When the Si→Cl substitution at the coincident-site-lattice interface of C54 TiSi2(001) and body-centered cubic Ta(110) (area per solute atom 1.18 nm², surface unit cell ratio 6:15, rotation angle 10.7°, Ta strain 1.6% and 0.2%, axis convention a < b < c) is calculated with PBEsol (remark: the same calculation in r2SCAN missed its lab check; an idealized interface, with no sites tried inside the Ta; the conductor would break within itself first), the Rice-Wang change in work of separation per solute atom, solute on the TiSi2 fracture surface (negative if embrittling) is -2.30 eV.